We ran r2SCAN+SOC on a neutral Pt vacancy (next to 2 Pt, 8 Si and 4 W) in TiWPt2Si4 (P4/mmm) (32-atom cell, from the pure elements) and found that its E_form is 1.62 eV.

When the (10-10) face of WTiC2 (P31m) (film thickness 14.8 Å) is calculated with TM, the DOS within ~0.2 eV of EF is 0.415 states/eV per atom.

We ran GGA-PBEsol on the Pb(Mg) defect in MgTi3C (Pm-3m) (1 of 7 replaced) and found that its ΔE_sub is -1.25 eV.

When PtSbSe (P3m1) is calculated with r2SCAN meta-GGA, the V/N is 22.1 Å³/atom.

We ran PET-OMat-S (machine-learned potential) on a neutral B interstitial in CaCu2Ge (P63/mmc) (32-atom cell, from the pure elements) and found that its E_form is 1.43 eV.

When the (010) surface of Ga2Ge2O7 (C2/m) (4.3 Å film) is calculated with r2SCAN meta-GGA, the ionization energy is 6.90 eV.

We ran rVV10 on a nanosheet of Ta3Te2 (I4/mmm) (1 layer thick) and found that its energy of cleavage is 0.57 J/m2.

We ran r2SCAN meta-GGA on the v(Ga)[0] defect (next to 4 N) in Ga3N2P (I-4m2) (30-atom supercell, elemental reference states) and found that its E_form is 5.18 eV.